RuO4 adsorbed on bare α-quartz SiO2(0001), closed by siloxane bridges, coverage 0.70 per nm², intact / RPA+rSE@PBEsol//r2SCAN+rVV10 (remark: not checked against measurements) / adsorption energy, defined as E(adsorbate/surface) − E(surface) − E(free adsorbate): -0.33 eV